According to r²SCAN, AlGa3P2Sb2 (Pm) has a formation energy of -0.34 eV per atom.

At the PET-OMat-S (machine-learned potential) level, ordered AgAl0.5Ga0.5Te2 (Pc) shows a formation energy of -0.27 eV per atom.

According to GGA-PBEsol, Tl3In5Te4 (P3m1) has a formation energy of -0.19 eV per atom.

At the WC level, Hg2ZnS3 (Cmc2_1) (remark: doubtful: it includes the strain energy of another functional's geometry) shows a formation energy of -0.40 eV per atom.